DFT results

Formula, Symmetry, System, Theory, Remark, Result
Nb₄N₃, #139, "dissolved Ru, chemical-potential range limited by precipitation of the pure elements or by vacancies forming spontaneously, without other compounds as competing phases", optB86b-vdW on r2SCAN geometries, not checked against measurements, "equilibrium Ea for interstitial diffusion from the ground-state site, Nb-rich 6.33 eV; equilibrium Ea for interstitial diffusion from the ground-state site, N-rich 8.34 eV"
WC, #187, "dissolved Ru, chemical-potential range limited by precipitation of the pure elements or by vacancies forming spontaneously, without other compounds as competing phases", optB86b-vdW on r2SCAN geometries, not checked against measurements, "equilibrium Ea for interstitial diffusion from the ground-state site, W-rich 10.33 eV; equilibrium Ea for interstitial diffusion from the ground-state site, C-rich 10.82 eV"
HfB2, P6/mmm, "dissolved Ru, rich limits set by the pure elements or spontaneous vacancies, ignoring other compounds", DFT (r2SCAN), not checked against measurements; may not be converged with the cell's size; this route is in doubt, "equilibrium Ea for interstitial diffusion from the ground-state site, Hf-rich 7.66 eV; equilibrium Ea for interstitial diffusion from the ground-state site, B-rich 10.71 eV"
TiSi₂, #70, "dissolved Au, chemical-potential range limited by precipitation of the pure elements or by vacancies forming spontaneously, without other compounds as competing phases", PBEsol on r2SCAN geometries, not checked against measurements, "equilibrium Ea for interstitial diffusion from the ground-state site, Ti-rich 3.46 eV; equilibrium Ea for interstitial diffusion from the ground-state site, Si-rich 3.35 eV"
TiN, #225, "dissolved W, chemical-potential range limited by precipitation of the pure elements or by vacancies forming spontaneously, without other compounds as competing phases", RPBE on r2SCAN geometries, not checked against measurements, "equilibrium Ea for interstitial diffusion from the ground-state site, Ti-rich 9.69 eV; equilibrium Ea for interstitial diffusion from the ground-state site, N-rich 11.46 eV"
Ta, #229, dissolved Mn, PBEsol on r2SCAN geometries, the same calculation in r2SCAN missed its lab check; this route is in doubt, "activation energy for interstitial diffusion at equilibrium, referenced to the most stable site 3.28 eV"
TiC, #225, "dissolved Co, chemical-potential range limited by precipitation of the pure elements or by vacancies forming spontaneously, without other compounds as competing phases", RPBE on r2SCAN geometries, not checked against measurements, "equilibrium Ea for interstitial diffusion from the ground-state site, Ti-rich 3.50 eV; equilibrium Ea for interstitial diffusion from the ground-state site, C-rich 4.00 eV"
TaC, Fm-3m, "dissolved Ru, rich limits set by the pure elements or spontaneous vacancies, ignoring other compounds", PBEsol on r2SCAN geometries, not checked against measurements, "equilibrium Ea for interstitial diffusion from the ground-state site, Ta-rich 7.87 eV; equilibrium Ea for interstitial diffusion from the ground-state site, C-rich 8.30 eV"